{"compound": "La3Re2O10", "space_group": "C2/m", "method": "DFT-r2SCAN", "bulk modulus K [GPa]": 133}
{"compound": "Ti-Al-Bi compound Ti4AlBi2", "space_group": "I4/mcm", "method": "DFT-PBEsol", "bulk modulus K [GPa]": 89}